First-principles data

formula; symmetry; method; remark; enthalpy of mixing ΔH_mix from the F-43m end members AlAs and AlN [meV atom⁻¹]
Al8AsN7; F-43m; hybrid DFT (HSE06); doubtful: it includes the strain energy of another functional's geometry; 272.1